First-principles data

| Crystal | System | Functional | Ge-Cl distance at the transition state (a bond that the reaction forms) [Å] | Ge-H distance at the transition state (a bond that the reaction forms) [Å] | Cl-H distance at the transition state (a bond that the reaction breaks) [Å] | Ge-Ge distance at the transition state (a bond that the reaction breaks) [Å] |
|---|---|---|---|---|---|---|
| Ge(110) surface with each topmost Ge atom bonded to one H atom | etch step (*Ge)(*GeH)2GeCl + HCl(g) → (*GeH)2GeCl2 + *GeH (HCl breaking the Ge-Ge back bond), 1.36 nm² cell | r2SCAN+rVV10 | 2.64 | 2.23 | 1.34 | 3.15 |